At the ωB97X-D3(BJ) level, the reactant complex of the gas-phase abstraction Cu(hfac)(vtms) + CH3 → Cu(Si(CH2)(CH3)2(CHCH2))(hfac) + CH4 (doublet; hfac: hexafluoroacetylacetonate, vtms: vinyltrimethylsilane, SiC5H12) shows a d(C–H) for the bond broken by the reaction of 1.10 Å, a MBO of the C–H bond that breaks in the reaction of 0.92, a C–H distance (bond formed in the reaction) of 3.51 Å and a MBO of the C–H bond that forms in the reaction of 0.00.